compound & case & method & remark & e²qQ/h (⁹¹Zr) [MHz] \\
\hline
monoclinic ZrO$_{2}$ & C–Mg complex (C$_{\mathrm{O}}$–Mg$_{\mathrm{Zr}}$), charge 0, spin 1, on the O site with 3 Zr at a mean 2.09 Å, about C1 symmetry, nucleus: Zr with 6 O at 2.04 to 2.32 Å and 1 C at 2.52 Å, 2.52 Å from the atom with the most spin & PBEsol on HSE06 geometries & the sign means little, as η is near 1 & -43.8 \\